Calculated properties

r2SCAN with HSE06 band edges run on Zn3Mo2O9 (P21/m), aluminum incorporated on the zinc sublattice (Al(Zn)), 2a position with (x, y, z) = (0, 0, 0) (remark: further charges may be stable) finished: N_unpaired (q = +1) = 0.00, N_unpaired (q = 0) = 1
r2SCAN+rVV10 with HSE06 band edges run on MgCd3S4 (P-43m), sulfur-on-cadmium antisite (S(Cd)) finished: N_unpaired (q = +2) = 0.00, N_unpaired (q = +1) = 1, N_unpaired (q = 0) = 0.00, N_unpaired (q = -1) = 1, N_unpaired (q = -2) = 0.00
r2SCAN with HSE06 band edges run on frankdicksonite (BaF2), interstitial lithium (Li(i)) (remark: further charges may be stable) finished: N_unpaired (q = +1) = 0.00, N_unpaired (q = 0) = 1
r2SCAN+rVV10 with HSE06 band edges run on Rb2PtCl6 (Fm-3m), Ba on Rb's site (remark: further charges may be stable) finished: N_unpaired (q = +1) = 0.00, N_unpaired (q = 0) = 1
r2SCAN with HSE06 band edges run on olivine-type MgAl2S4, missing aluminum atom (v(Al)), 4a position with (x, y, z) = (0, 0, 0) finished: N_unpaired (q = -1) = 0.00, N_unpaired (q = -2) = 1, N_unpaired (q = -3) = 0.00
r2SCAN with HSE06 band edges run on SrYF5 (C2/c), magnesium incorporated on the yttrium sublattice (Mg(Y)) (remark: further charges may be stable) finished: N_unpaired (q = 0) = 1, N_unpaired (q = -1) = 0.00
r2SCAN with HSE06 band edges run on kyanite-type Al2GeO5, missing aluminum atom (v(Al)), Wyck. 2i, x/a = 0.04, y/b = 0.32, z/c = 0.3 (remark: further charges may be stable) finished: N_unpaired (q = -1) = 2, N_unpaired (q = -2) = 1, N_unpaired (q = -3) = 0.00
r2SCAN with HSE06 band edges run on Cu2HgSiTeS3 (Cm), Te vacancy finished: N_unpaired (q = 0) = 0.00, N_unpaired (q = -1) = 1
r2SCAN with HSE06 band edges run on Ag2ZnIn2S5 (Cm), missing sulfur atom (v(S)), 2a position with (x, y, z) = (0.71, 0, 0.47) finished: N_unpaired (q = +2) = 0.00, N_unpaired (q = 0) = 0.00, N_unpaired (q = -1) = 1
r2SCAN with HSE06 band edges run on SbO(AsO4) (P212121), arsenic-on-antimony antisite (As(Sb)) finished: N_unpaired (q = +1) = 1, N_unpaired (q = 0) = 0.00
r2SCAN with HSE06 band edges run on Be2Ge2As3P (C2), missing phosphorus atom (v(P)) (remark: further charges may be stable) finished: N_unpaired (q = 0) = 1, N_unpaired (q = -1) = 0.00
r2SCAN with HSE06 band edges run on MgSn2O5 (Cmcm), tin-on-magnesium antisite (Sn(Mg)) (remark: further charges may be stable) finished: N_unpaired (q = +2) = 0.00, N_unpaired (q = +1) = 1